| crystal | system | functional | remark | result |
|---|---|---|---|---|
| F/Pd(111) | weakest-bound of 6 F_ads per cell (10.1 nm⁻²), lowest-energy site, the rest coadsorbed | rev-vdW-DF2 | metastable, as a structure with a displaced host atom lies lower | height of the fluorine atom over the uppermost atoms of the pristine surface 1.60 Å; distance between F and the closest Pd atom 2.13 Å; nearest-neighbor F–F distance between this atom and the rest of the layer 2.76 Å; net charge on fluorine (Bader partitioning) -0.52 e |
| the transition state for diffusion of F into the Sc-terminated ScSi(010) surface | axes c < a < b, 1.7 F atoms/nm², between its most stable site on the surface and that up to 2.15 Å deep | rev-vdW-DF2 | the saddle leads to a state with a displaced host atom | height of the fluorine atom over the uppermost atoms of the pristine surface 0.09 Å; distance between F and the closest Si atom 1.99 Å; distance between F and the closest Sc atom 2.05 Å; net charge on fluorine (Bader partitioning) -0.93 e |
| saddle point for F migration into the Cu(100) surface | the most weakly bound atom of an adsorbed layer of 10.2 F atoms/nm² (6 per cell), with the others left on the surface, between its most stable site on the surface and that 2.15 to 4.3 Å deep | rev-vdW-DF2 | the saddle leads to a state with another adatom moved | height of the fluorine atom over the uppermost atoms of the pristine surface -2.42 Å; distance between F and the closest Cu atom 1.98 Å; nearest-neighbor F–F distance between this atom and the rest of the layer 4.24 Å; net charge on fluorine (Bader partitioning) -0.75 e |
| subsurface F interstitial at the Ir(211) stepped surface | F coverage 9.6 atoms/nm² (7 per cell), most weakly bound atom at its most stable subsurface site within 2.15 Å of the surface, the rest staying adsorbed | rev-vdW-DF2 | metastable, as a structure with a displaced host atom lies over 1 eV lower | height of the fluorine atom over the uppermost atoms of the pristine surface -1.95 Å; distance between F and the closest Ir atom 2.06 Å; nearest-neighbor F–F distance between this atom and the rest of the layer 3.86 Å; net charge on fluorine (Bader partitioning) -0.62 e |
| TS geometry for migration of atomic fluorine into the NiSi(111) surface terminated by both Ni and Si | axes b < a < c, the most weakly bound atom of an adsorbed layer of 5.2 F atoms/nm² (4 per cell), with the others left on the surface, between its most stable site up to 2.15 Å deep and that 2.15 to 4.3 Å deep | rev-vdW-DF2 | - | height of the fluorine atom over the uppermost atoms of the pristine surface -3.07 Å; distance between F and the closest Si atom 1.71 Å; distance between F and the closest Ni atom 1.90 Å; nearest-neighbor F–F distance between this atom and the rest of the layer 4.96 Å |
| the transition state for diffusion of F into the Si-terminated ZrSi2(021) surface | axes c < a < b, the most weakly bound atom of an adsorbed layer of 4.9 F atoms/nm² (3 per cell), with the others left on the surface, between its most stable site on the surface and that up to 2.58 Å deep | rev-vdW-DF2 | the saddle leads to a state with another adatom moved | height of the fluorine atom over the uppermost atoms of the pristine surface -1.92 Å; distance between F and the closest Si atom 1.73 Å; distance between F and the closest Zr atom 2.17 Å; nearest-neighbor F–F distance between this atom and the rest of the layer 3.70 Å; net charge on fluorine (Bader partitioning) -0.96 e |